Computed values

formula, symmetry, theory, remark, result
Pt3ZnO8, No. 166, r²SCAN+rVV10, -, calculated layer band gap 0.00 eV; calculated layer gap of one spin 2.35 eV
HfMgSe3, No. 36, HSE06, -, calculated layer band gap 2.15 eV
Tl2TeOF4, Cmcm, HSE06, -, calculated layer band gap 5.27 eV
PbS, Cmcm, HSE06, -, calculated layer band gap 2.36 eV
MoLi2Br6, No. 148, HSE06, -, calculated layer band gap 1.19 eV
ZnCl2, No. 137, HSE06, -, calculated layer band gap 5.96 eV
Ag2CaF12, No. 115, r²SCAN+rVV10, -, calculated layer band gap 1.67 eV
NbS2, No. 160, HSE06, -, calculated layer band gap 0.69 eV
Lu2CI2, No. 164, HSE06, -, calculated layer band gap 1.13 eV
AlHBr4, No. 15, HSE06, -, calculated layer band gap 4.99 eV
ordered Ba0.5Sr0.5Cu, No. 164, r²SCAN+rVV10, -, calculated layer band gap 0.00 eV
HgSr3Br8, No. 166, HSE06, -, calculated layer band gap 3.35 eV
MnPdO6, P1, r²SCAN+rVV10, -, calculated layer band gap 0.82 eV; calculated layer least direct gap 0.88 eV
C9H10NO9Sm, No. 2, HSE06, 4f levels left out, calculated layer band gap 3.94 eV
PdBa6P2, No. 12, r²SCAN+rVV10, -, calculated layer band gap 0.00 eV
Be4P6S18, No. 12, HSE06, -, calculated layer band gap 2.82 eV